## NaInTe2O8 [P2/c]
DFT-r2SCAN results
density: 5.79 g/cm³
energy above competing phases: 61 meV/atom
cohesive energy: 3.88 eV/atom

## PbPt2O6 [P-31m], (0001) surface
r2SCAN+rVV10 results
surface energy: 0.20 J/m²

## LuCu2Si2 [I4/mmm]
DFT-r2SCAN results
energy of formation: -0.57 eV per atom

## tetragonal RaBaCu4O4 [I-4m2, #119]
DFT-r2SCAN results
density: 6.66 g/cm³
energy above competing phases: 2 meV/atom
cohesive energy: 4.50 eV/atom